| Crystal | Symmetry | System | Method | Remark | Lowest zone-center optical phonon frequency (negative if imaginary) [cm-1] |
|---|---|---|---|---|---|
| KVCl6 | R-3, No. 148 | - | PET-OMAD-S (machine-learned potential) | - | 47.78 |
| ordered Zr2PSe1.5S0.5 | Pm, No. 6 | -2.25% strain along [100], no Poisson relaxation | rVV10 | - | 87.16 |
| HgPbS2 | Cm, No. 8 | - | r2SCAN meta-GGA | - | 18.27 |
| Nb2Pd | I4/mcm, No. 140 | - | HSE06 hybrid DFT | - | 66.05 |
| CsCl-type RhIn | - | -2% isotropic strain within the (001) plane | DFT (PBEsol) | - | 173.1 |
| Ta3Ru4Cu | Pmmm, No. 47 | - | PET-MAD-S 1.6 (machine-learned potential) | - | 80.30 |
| Ca2Rh3Pd | R-3m | on the lattice of Ca2Rh3Ni | r2SCAN meta-GGA | - | 94.36 |
| SnGe5C2 | Cmm2 | at 6 GPa | GFN1-xTB (tight binding) | doubtful: it relaxed to a cell whose proportions differ from the given one's by over 8% | 44.26 |